Simulation summary

When the (110) surface of V3WFe8Ga4 (space group Pm-3m) is calculated with r²SCAN, the surface energy γ is 2.2 J/m2.